Simulation summary

Compound & Symmetry & Case & Theory & Result \\
\hline
β-V$_{2}$O$_{5}$ & P2$_{1}$/m, no. 11 & +2.4% strain along [100], no Poisson relaxation & r2SCAN+D3(BJ) & lowest zone-centre optic mode frequency (negative when imaginary) 87.53 cm⁻¹ \\
SrRuP & P4/nmm & - & DFT-r2SCAN & lowest zone-centre optic mode frequency (negative when imaginary) 81.66 cm⁻¹ \\
BaMgOPo & P6$_{3}$mc, no. 186 & ε$_{biax}$ = +3% in the (0001) plane, all other strains zero & DFT-HSE06 & lowest zone-centre optic mode frequency (negative when imaginary) 31.16 cm⁻¹ \\
Y$_{3}$RuNi$_{2}$ & P4/mmm, no. 123 & - & DFT-HSE06 & lowest zone-centre optic mode frequency (negative when imaginary) 59.40 cm⁻¹ \\
Sb2S2Se & R-3m & -1.5% biaxial strain in the (0001) plane & r2SCAN+D3(BJ) & lowest zone-centre optic mode frequency (negative when imaginary) 55.83 cm⁻¹ \\
Mo2GaC MAX phase & P63/mmc & -2% uniaxial strain along [1-100] & DFT-r2SCAN & lowest zone-centre optic mode frequency (negative when imaginary) 79.43 cm⁻¹ \\
BeCd4S4Se & R3m & - & DFT-PBEsol & lowest zone-centre optic mode frequency (negative when imaginary) 25.44 cm⁻¹ \\
KYF4 & P4/mmm & - & DFT (LDA) & lowest zone-centre optic mode frequency (negative when imaginary) 139.9 cm⁻¹ \\
Ni$_{7}$Al & I4/mmm, no. 139 & ε$_{biax}$ = +1.5% in the (100) plane & DFT-r2SCAN & lowest zone-centre optic mode frequency (negative when imaginary) 140.8 cm⁻¹ \\
SrLi2GeS2Se2 & C2 & +2% biaxial strain in the (001) plane, other dimensions held & DFT-r2SCAN & lowest zone-centre optic mode frequency (negative when imaginary) 84.09 cm⁻¹; average electronic part of the relative permittivity 4.812; direction-averaged n(0) 2.194 \\
V$_{5}$Ag & Cmmm, no. 65 & - & DFT-r2SCAN & lowest zone-centre optic mode frequency (negative when imaginary) 118.1 cm⁻¹ \\
Ba$_{2}$TlInBr$_{5}$Cl & P1, no. 1 & - & MACE-MPA-0 (machine-learned potential) & lowest zone-centre optic mode frequency (negative when imaginary) 28.15 cm⁻¹ \\
Sc2RhNi & P4/mmm & - & vdW-DF-cx & lowest zone-centre optic mode frequency (negative when imaginary) 130.4 cm⁻¹ \\
HfZrAsP & P63mc & - & DFT-PBEsol & lowest zone-centre optic mode frequency (negative when imaginary) 86.06 cm⁻¹; ρ$_{ab}$ (phonon-limited, 300 K) 20.11 μΩ·cm; phonon-limited resistivity along the c axis at 300 K 28.97 μΩ·cm; total EPC strength λ 0.151; electron mean free path at 300 K 14.93 nm \\
Sn$_{2}$CGe & P3m1, no. 156 & - & DFT-r2SCAN & lowest zone-centre optic mode frequency (negative when imaginary) 32.44 cm⁻¹ \\
L12 PtNi$_{3}$ & - & ε$_{biax}$ = -1% in the (110) plane & DFT-r2SCAN & lowest zone-centre optic mode frequency (negative when imaginary) 153.4 cm⁻¹ \\